Computed values

Calculations on Y2CaO3Te in P42/mnm with DFT-r2SCAN yield a ΔH_f of -3.23 eV/atom.

Calculations on Li3Au3Sn2 intermetallic in P-4m2 with DFT-PBEsol yield a ΔH_f of -0.45 eV/atom.